Task: estimate the DFT-r2SCAN result for Ba5Al5Sn [P-6m2].
Answer: wavelength (dip in reflectance) 500 nm and reflectance (dip in reflectance) 45 %

Task: estimate the r2SCAN+rVV10 result for La₄Sb₂O [I4/mmm, No. 139].
Answer: unscreened plasma energy of free electrons 2.95 eV, least unscreened plasma energy over polarisations 2.31 eV, lowest plasmon 9.07 eV, sunlight absorbed by an opaque piece 56 %, daylight through a 10 nm film 46 % and width of hyperbolic range 0.00 eV

Q: What does r2SCAN shifted to the HSE06 gap give for RbRh₅S₈ [C2/m, No. 12]?
A: The refractive index at long wavelengths is 3.60, the electronic permittivity is 12.9, the refractive index at 589 nm is 4.83, the birefringence at long wavelengths is 0.321, the birefringence at 589 nm is 1.206 and the onset of direct absorption at 1 per μm is 1.75 eV.

Task: estimate the DFT-r2SCAN result for ScV₂Ni₉ [P4/mmm, No. 123].
Answer: magnetic moment 0.0 μB per atom